formula, case, functional, remark, −log K_a at 25 °C
reaction [In(H3SiO4)(H2O)5]²⁺ ⇌ [In(H3SiO4)(OH)(H2O)4]⁺ + H⁺ in aqueous solution, "ligand, in any protonation state: silicate", LC-ωPBE-D3(BJ)/SMD//B3LYP-D4 with no outer waters and a literature proton hydration energy, the same calculation in ωB97M-V/SMD missed its lab check; the method's mean absolute error on like measurements is 4.1 log units, 3.1
aqueous-phase deprotonation step [Sb(OH)5(H2O)] → [Sb(OH)6]⁻ + H⁺, -, PBE0-D3(BJ)/SMD//B3LYP-D4 with 12 explicit outer waters, the same calculation in ωB97M-V/SMD missed its lab check; the method's mean absolute error on like measurements is 2.2 log units, 3.5
reaction [Mn(C3H4N2)(H2O)5]²⁺ ⇌ [Mn(C3H4N2)(OH)(H2O)4]⁺ + H⁺ in aqueous solution, "ligand, in any protonation state: pyrazole", r²SCAN-D4/SMD//B3LYP-D4 with 12 explicit outer waters, the same calculation in ωB97M-V/SMD missed its lab check; the method's mean absolute error on like measurements is 2.6 log units, 7.0
[Bi(C2H3N3)(H2O)7]³⁺(aq) ⇌ [Bi(C2H3N3)(OH)(H2O)6]²⁺(aq) + H⁺(aq), "ligand, in any protonation state: 1,2,4-triazole", r²SCAN-D4/SMD//B3LYP-D4 with 12 explicit outer waters, the same calculation in ωB97M-V/SMD missed its lab check; the method's mean absolute error on like measurements is 2.6 log units, -0.5
formation of [SiO2(OH)2]²⁻(aq) and H⁺(aq) from [SiO(OH)3]⁻(aq), -, PBE0-D3(BJ)/SMD//B3LYP-D4 with 12 explicit outer waters, the same calculation in ωB97M-V/SMD missed its lab check; the method's mean absolute error on like measurements is 2.2 log units, 11.3
the aqueous equilibrium [MoO(OH)2(H2O)3]⁺ ⇌ [MoO(OH)3(H2O)] + H2O + H⁺, -, r²SCAN-D4/SMD//B3LYP-D4 with 12 explicit outer waters, the same calculation in ωB97M-V/SMD missed its lab check; the method's mean absolute error on like measurements is 2.6 log units, 1.0
[Au(H2O)2]⁺(aq) = [Au(OH)(H2O)](aq) + H⁺(aq), -, PBE0-D3(BJ)/SMD//B3LYP-D4 with 12 explicit outer waters, the same calculation in ωB97M-V/SMD missed its lab check; the method's mean absolute error on like measurements is 2.2 log units, 3.9
[Ge(C2H4NO2)(OH)4]⁻ + H2O = [Ge(C2H4NO2)(OH)5]²⁻ + H⁺ (aqueous), "ligand, in any protonation state: glycinate", LC-ωPBE-D3(BJ)/SMD//B3LYP-D4 with no outer waters and a literature proton hydration energy, the same calculation in ωB97M-V/SMD missed its lab check; the method's mean absolute error on like measurements is 4.1 log units, 21.7